Computed values

## MnCoNi14 (space group Amm2), -1.2% uniaxial strain along [010]
r2SCAN results
average volume per atom: 10.7 Å3/atom

## hexagonal Ge1 Se2 Ta1 (space group P63/mmc, #194)
r2SCAN results
average volume per atom: 22.1 Å3/atom